formula & space group & case & method & remark & result \\
\hline
Re & P63/mmc & Ag migration by the vacancy mechanism, on Re's site, paired with a vacancy of Re & optB86b-vdW on r2SCAN geometries & the same calculation in r2SCAN missed its lab check on differences between solutes & E$_a$ for diffusion, equilibrium c$_v$ 4.89 eV; activation energy for diffusion with a frozen-in vacancy concentration 1.55 eV \\
an O vacancy holding one H in amorphous In-Ga-Zn oxide (In:Ga:Zn = 5:1:3) & - & mean over sites & HISS & a learned potential made the glass; not checked against measurements; leaves out levels buried in the valence band, so may be too shallow; some of its traps are shallow in r2SCAN, and may ionise in a larger cell & ε$_{def}$ − E$_{CBM}$ (occupied Kohn-Sham level), q = -1 -1.23 eV \\
CH$_3$C(O)CHCCH adsorbed on the (010) surface of ScSi with mixed Sc/Si termination (lattice parameters c < a < b) & - & - & rev-vdW-DF2 & the program warned about an electronic state & minimum adsorbate–surface C–Sc distance 2.29 Å; minimum adsorbate–surface C–Si distance 1.94 Å; minimum adsorbate–surface O–Sc distance 2.00 Å; largest C-C bond length inside the adsorbate 1.50 Å; length of the C–O bond in the adsorbed state 1.31 Å \\
Al,Ce-codoped t-HfO$_2$ (P42/nmc) with 12.5% Al and 6.25% Ce on the cation sublattice and 3.12% of O sites vacant for charge compensation & - & zero stress, one Hf$_{26}$Al$_4$Ce$_2$O$_{62}$ special quasirandom structure (SQS) & HSE & the same calculation in r2SCAN+rVV10 missed its lab check; the tetragonal cell is distorted, and is tetragonal only on average & average low-frequency dielectric constant at constant strain 25.2; lowest principal static dielectric constant at constant strain 19.6; second-largest principal static permittivity at constant strain 26.3; largest principal static dielectric constant at fixed strain 29.6 \\
gaseous SnCl(NMe2)2⁺ & - & singlet, cation of: chlorobis(dimethylamido)tin & ωB97X-D3(BJ) & a ground state's spin is unsure & Hirshfeld atomic charge of Sn 0.83 e; Hirshfeld atomic charge of Cl -0.06 e; Hirshfeld charge on each NMe2 ligand 0.11 e \\
ligand-exchange pathway from Ga(CH$_3$)$_3$ + AlH(CH$_3$)$_2$ to GaH(CH$_3$)$_2$ + Al(CH$_3$)$_3$ in the gas phase & - & - & collision-limit rate theory on ωB97M-V//ωB97X-D3(BJ) & not checked against measurements; no saddle was found, and the real rate may be far lower & log10 of an upper limit on the reaction probability per collision at 400 °C in the high-pressure limit -0.1 \\
an isolated pair of neutral N and Ta atoms & - & lowest electronic state found, head-on collision, by centre-of-mass energy & scalar-relativistic PBE0 & not checked against measurements; lacks spin-orbit coupling, which matters here & minimum approach distance at an energy of 1 eV 1.304 Å; minimum approach distance at an energy of 3 eV 1.270 Å; minimum approach distance at an energy of 10 eV 1.184 Å; minimum approach distance at an energy of 30 eV 1.045 Å; minimum approach distance at an energy of 100 eV 0.848 Å \\
amorphous SiO$_2$ with 4.1 OH per 100 Å² of surface & - & Mo(CO)6 adsorbed on a full inhibitor layer of trimethoxy(propyl)silane (bound by Si(nPr)(OMe)3 + H* → SiC5H13O2* + CH4O; 2.8 per nm²), 1.45 nm² supercell & transition-state theory on ωB97M-V//r2SCAN+rVV10 & not checked against measurements; one patch of a glass that a learned potential made; the slab has a lower form; with estimated vibrations & Arrhenius E$_{des}$ for intact molecular desorption at 250 °C 0.37 eV; common logarithm of k$_{des}$ in s⁻¹ for the molecularly adsorbed species leaving intact at 150 °C 12.0; common logarithm of k$_{des}$ in s⁻¹ for the molecularly adsorbed species leaving intact at 250 °C 12.9 \\